Simulation summary

crystal	space group	case	expt.	theory	result
ordered Sn0.5Si0.5O2	P21212	-	-	GW (G₀W₀@PBE)	calculated band gap E_g 4.46 eV
Ta4NbP5	P-6m2	-	-	r2SCAN	bulk modulus B_0 207 GPa
Eu2Cu12Zn3Ga2	R-3m	-	-	PBE+U	unit-cell parameter a 8.886 angstrom; c 12.78 angstrom
WMoN2	Imm2	-1% uniaxial strain along [100]	-	r2SCAN	cell volume per atom 10.1 Å3/atom
tetragonal PbTiO3	P4mm	-	formation enthalpy -286.5 kcal/mol (distorted CaTiO3 type, 298 K)	PBEsol	ΔH_f -2.39 eV per atom
KYS2	R-3m	at 2 gigapascals	-	CHGNet 0.3.0+D3(BJ) (machine-learned potential)	lowest optical phonon frequency at Γ (imaginary shown as negative) 99.39 cm^-1
ordered Mg0.5Hg0.5Se	R3m	-	-	PBE0@PBE	calculated minimum direct band gap 1.705 eV
Ba2Si	Fm-3m	+1.5% biaxial (001) strain at constant perpendicular cell length	-	PBEsol	calculated band gap E_g 0.00 eV